r2SCAN gives LiRhS2 [P-3m1] a highest lattice vibrational frequency of 404 cm⁻¹, a highest Γ-point LO phonon wavenumber of 397 cm⁻¹, an average phonon frequency of 247 cm⁻¹, a Debye temperature from the first moment of the phonon density of states of 475 K, a largest gap in the phonon spectrum of 0 cm⁻¹ and a vibrational zero-point energy of 46.0 meV/atom.